| crystal | symmetry | functional | directionally averaged hole effective mass (harmonic mean) [mₑ] | shear modulus (VRH average) [GPa] | aggregate Young's modulus Y (VRH) [GPa] | isotropic Poisson ratio (VRH) | longitudinal sound speed in the polycrystalline material [km/s] |
|---|---|---|---|---|---|---|---|
| CdMgS4Zn2 | Amm2 | PBEsol | 0.409 | 24.15 | 64.80 | 0.342 | 5.104 |